First-principles data

1. Sr2CuGaO3S [P4/nmm, tetragonal]: r²SCAN average volume per atom 15 Å3/atom